{"formula": "FrTlI2", "sg": "R-3m", "xc": "r2SCAN shifted to the HSE06 gap+SOC", "n∞": 2.02, "high-frequency dielectric constant": 4.06, "index of refraction at 589 nm": 2.12, "long-wavelength refractive-index anisotropy": 0.035, "double refraction for 589 nm light": 0.050, "Abbe number": 13}
{"formula": "α-PbF2", "sg": "Pnma", "experiment": "refractive index 1.847 (at 589 nm, cation coordination 9, mean if anisotropic); PbF2 (fluorite, Fm-3m): electronic permittivity 2.9 (approximate value)", "xc": "r2SCAN shifted to the HSE06 gap+SOC", "n∞": 1.89, "high-frequency dielectric constant": 3.59, "index of refraction at 589 nm": 1.94, "long-wavelength refractive-index anisotropy": 0.017, "double refraction for 589 nm light": 0.019, "Abbe number": 30}
{"formula": "Cs3LiP2O7", "sg": "C2221", "xc": "r2SCAN shifted to the HSE06 gap", "n∞": 1.61, "high-frequency dielectric constant": 2.60, "index of refraction at 589 nm": 1.62, "long-wavelength refractive-index anisotropy": 0.010, "double refraction for 589 nm light": 0.010, "Abbe number": 70}
{"formula": "K2CeNpN4", "sg": "P2/m", "xc": "r2SCAN shifted to the HSE06 gap", "n∞": 2.51, "high-frequency dielectric constant": 6.32, "index of refraction at 589 nm": 2.74, "long-wavelength refractive-index anisotropy": 0.611, "double refraction for 589 nm light": 0.784, "absorption threshold for vertical transitions at α = 1 μm⁻¹ [eV]": 2.48}
{"formula": "FrAg3S2", "sg": "P-3m1", "xc": "r2SCAN+rVV10 shifted to the HSE06 gap", "n∞": 2.22, "high-frequency dielectric constant": 4.91, "index of refraction at 589 nm": 2.36, "long-wavelength refractive-index anisotropy": 0.115, "double refraction for 589 nm light": 0.176, "Abbe number": 11}
{"formula": "NiAu2GaO6", "sg": "C2/c", "xc": "r2SCAN+U shifted to the HSE06 gap", "n∞": 2.63, "high-frequency dielectric constant": 6.93, "index of refraction at 589 nm": 2.94, "long-wavelength refractive-index anisotropy": 0.517, "double refraction for 589 nm light": 0.598, "absorption threshold for vertical transitions at α = 1 μm⁻¹ [eV]": 2.26}
{"formula": "Nd3NiAlS7", "sg": "P63", "xc": "r2SCAN shifted to the HSE06 gap", "n∞": 2.45, "high-frequency dielectric constant": 5.99, "index of refraction at 589 nm": 2.57, "long-wavelength refractive-index anisotropy": 0.018, "double refraction for 589 nm light": 0.042, "Abbe number": 14}
{"formula": "SrGdCrO4", "sg": "I4mm", "xc": "r2SCAN+U shifted to the HSE06 gap", "n∞": 2.06, "high-frequency dielectric constant": 4.26, "index of refraction at 589 nm": 2.11, "long-wavelength refractive-index anisotropy": 0.043, "double refraction for 589 nm light": 0.044, "Abbe number": 35}